DFT results

the Si-Si bond of Si(OH)F-Si on an edge of an H-terminated ten-atom silicon cluster (a (100) surface model), oxidized by H2O2 in the presence of HCl in water (multi-step oxidation pathway, 3 extra explicit waters, 1 mol L⁻¹ pre-associated etchant) was studied in PBE0-D3(BJ)/SMD//B3LYP-D4 (remark: this method missed its lab check; the change with temperature is unreliable), where its log₁₀(k_TST/s⁻¹) per bond (80 °C, [preassociated etchant] = 1 M) equals 1.8.
Within ωB97M-V/SMD//B3LYP-D4, the aqueous oxidation of the Ge-Si bond of Ge(OSiH3)(SiH3)2-SiH3 (a cluster model of SiGe under its native oxide) by H2O2 (3 further explicit waters, etchant at 1 mol/L, multistep oxidation) (remark: this method missed its lab check; the change with temperature is unreliable; ωB97M-V's barriers for Ge and SiGe are far above those from measured etch rates) is found to have a decadic logarithm of the Eyring–Polanyi rate per bond in s⁻¹ at 80 °C with etchant at 1 mol dm⁻³ of -3.2.
SiF3-SiH2CH3 + HF2⁻ in water, Si-Si bond cleavage (cluster model of C-doped silicon) (extra explicit waters: 3, etchant: 1 M, mechanism: associative) was studied in LC-ωPBE-D3(BJ)/SMD//B3LYP-D4 (remark: this method missed its lab check; the change with temperature is unreliable), where its decadic logarithm of the Eyring–Polanyi rate per bond in s⁻¹ at 80 °C with etchant at 1 mol dm⁻³ equals -2.6.
the aqueous cleavage of the In-As bond of In(OH)2(H2O)-AsH2 (a cluster model of InAs) by HF (1 further explicit water, etchant at 1 mol/L, a path on which the metal first binds the new group) was studied in ωB97M-V/C-PCM//B3LYP-D4 (remark: this method missed its lab check; the change with temperature is unreliable; the metal has fewer neighbors than in many solids, so may react far more easily than its film; the metal may hold too few waters; ωB97M-V's barriers on metals are below measured ones), where its decadic logarithm of the Eyring–Polanyi rate per bond in s⁻¹ at 80 °C with etchant at 1 mol dm⁻³ equals -4.2.
Within LC-ωPBE-D3(BJ)/SMD//B3LYP-D4, the SiF3-OAl(OH)3⁻ Si-O bond cleaved by H3PO4 in water (cluster model of Al silicate) (extra explicit waters: 3, etchant: 1 M, mechanism: associative) (remark: this method missed its lab check; the change with temperature is unreliable; the metal has fewer neighbors than in many solids, so may react far more easily than its film; the metal may hold too few waters; forms with a further bridge, which can be much lower, were left out) is found to have a decadic logarithm of the Eyring–Polanyi rate per bond in s⁻¹ at 80 °C with etchant at 1 mol dm⁻³ of 6.8 and a decadic logarithm of the Eyring–Polanyi rate per bond in s⁻¹ at 160 °C with etchant at 1 mol dm⁻³ of 5.6.
Within LC-ωPBE-D3(BJ)/SMD//B3LYP-D4, the aqueous cleavage of the Si-O bond of SiF3-OZr(OH)3 (a cluster model of a silicate of Zr) by water (3 further explicit waters, in pure water, associative path) (remark: this method missed its lab check; the change with temperature is unreliable; the metal has fewer neighbors than in many solids, so may react far more easily than its film; the metal may hold too few waters; forms with a further bridge, which can be much lower, were left out) is found to have a log10 of the Eyring rate constant per bond (s⁻¹) in pure water at 80 °C of 5.8 and a log10 of the Eyring rate constant per bond (s⁻¹) in pure water at 160 °C of 6.9.
the rupture of the Si–N linkage upon H2F3⁻ attack on Si(NHSiH3)2(NH2)–NHSiH3 (a molecular model of silicon nitride) in aqueous media (extra explicit waters: 3, etchant: 1 M, mechanism: associative) was studied in PBE0-D3(BJ)/SMD//B3LYP-D4 (remark: this method missed its lab check; the change with temperature is unreliable; probably overstates the barrier, as another protonated group would leave first; ωB97M-V's Si-N barriers are far below those from measured etch rates), where its decadic logarithm of the Eyring–Polanyi rate per bond in s⁻¹ at 80 °C with etchant at 1 mol dm⁻³ equals 6.6.
Within ωB97M-V/C-PCM//B3LYP-D4, the wet-etch step in which aqueous F⁻ breaks the Si-O bond of the SiO2 cluster model SiF3-OSiH3 (no additional explicit H2O molecules, 1 mol/L etchant, associative route) (remark: this method missed its lab check; the change with temperature is unreliable; rough, as its top isn't a saddle; with so few waters the barrier may be far off) is found to have a decadic logarithm of the Eyring–Polanyi rate per bond in s⁻¹ at 80 °C with etchant at 1 mol dm⁻³ of -11.6.
Within r2SCAN-D4/SMD//B3LYP-D4, Si-Si bond cleavage in SiH(SiH3)2-SiH3 (a cluster model of silicon) by F⁻ in aqueous solution (no additional explicit H2O molecules, 1 mol/L etchant, associative route) (remark: this method missed its lab check; the change with temperature is unreliable; rough, as its top isn't a saddle; with so few waters the barrier may be far off) is found to have a decadic logarithm of the Eyring–Polanyi rate per bond in s⁻¹ at 80 °C with etchant at 1 mol dm⁻³ of 2.3.
Within LC-ωPBE-D3(BJ)/SMD//B3LYP-D4, the aqueous cleavage of the Ge-Si bond of GeH2-Si on an edge of a ten-atom cage cut from silicon and capped with H, as on a (100) face, with Si elsewhere (a cluster model of SiGe) by F⁻ (explicit solvation by 3 extra waters, 1 molar etchant, direct channel, not via an adduct) (remark: this method missed its lab check; the change with temperature is unreliable; ωB97M-V's barriers for Ge and SiGe are far above those from measured etch rates) is found to have a decadic logarithm of the Eyring–Polanyi rate per bond in s⁻¹ at 80 °C with etchant at 1 mol dm⁻³ of -14.7.
Within ωB97M-V/C-PCM//B3LYP-D4, the aqueous SiH(OH)2-SiH3 + H3O⁺ reaction (acid hydrolysis of the Si–Si bond in a cluster model of silicon) (explicit solvation by 3 extra waters, 1 molar etchant, direct channel, not via an adduct) (remark: this method missed its lab check; the change with temperature is unreliable; probably too high, as the hydronium must stay beside the bond) is found to have a decadic logarithm of the Eyring–Polanyi rate per bond in s⁻¹ at 80 °C with etchant at 1 mol dm⁻³ of -12.5 and a decadic logarithm of the Eyring–Polanyi rate per bond in s⁻¹ at 160 °C with etchant at 1 mol dm⁻³ of -9.7.
the wet-etch step in which HF(aq) cleaves the Ga-O bond of Ga(OH)2(H2O)-OSn(OH)3 (a cluster standing in for IGZO, ITO or another oxide of In, Ga, Zn or Sn) (pathway with the entering group first bound to the metal, at 1 M etchant with 3 more explicit waters) was studied in PBE0-D3(BJ)/SMD//B3LYP-D4 (remark: this method missed its lab check; the change with temperature is unreliable; the metal has fewer neighbors than in many solids, so may react far more easily than its film; the metal may hold too few waters; ωB97M-V's barriers on metals are below measured ones; forms with a further bridge, which can be much lower, were left out), where its decadic logarithm of the Eyring–Polanyi rate per bond in s⁻¹ at 80 °C with etchant at 1 mol dm⁻³ equals 8.5.
the aqueous cleavage of the Si-H bond in SiH2(NH2)-H (cluster model of H-rich nitride or polysilazane) by HF2⁻ (extra explicit waters: 3, etchant: 1 M, mechanism: associative) was studied in r2SCAN-D4/SMD//B3LYP-D4 (remark: this method missed its lab check; the change with temperature is unreliable; probably overstates the barrier, as another protonated group would leave first), where its decadic logarithm of the Eyring–Polanyi rate per bond in s⁻¹ at 80 °C with etchant at 1 mol dm⁻³ equals 4.2.
Within PBE0-D3(BJ)/SMD//B3LYP-D4, the hydrolytic cleavage of the Ge–O bond in aqueous Ge(OH)3-OH (3 additional explicit water molecules, pure water, associative mechanism) (remark: this method missed its lab check; the change with temperature is unreliable) is found to have a log10 of the Eyring rate constant per bond (s⁻¹) in pure water at 80 °C of 2.8 and a log10 of the Eyring rate constant per bond (s⁻¹) in pure water at 160 °C of 2.9.
Within PBE0-D3(BJ)/SMD//B3LYP-D4, the HF-induced Si-Si cleavage of the SiGe model cluster SiF3-Si(SiH3)(GeH3)2 in water (extra explicit waters: 3, etchant: 1 M, mechanism: associative) (remark: this method missed its lab check; the change with temperature is unreliable; B3LYP-D4 and ωB97M-V disagree, so the saddle may be misplaced; a lower path may exist) is found to have a decadic logarithm of the Eyring–Polanyi rate per bond in s⁻¹ at 80 °C with etchant at 1 mol dm⁻³ of -1.3.
the oxidation of the Si–Si bond in the silicon cluster model SiF3-SiH3 by ClO⁻ in aqueous solution (multistep oxidation in 1 M etchant with 3 extra explicit solvent waters) was studied in r2SCAN-D4/SMD//B3LYP-D4 (remark: this method missed its lab check; the change with temperature is unreliable; another saddle is lower in this method; only the oxidant's O transfer was searched, and its Cl transfer may be much faster), where its decadic logarithm of the Eyring–Polanyi rate per bond in s⁻¹ at 80 °C with etchant at 1 mol dm⁻³ equals 5.8.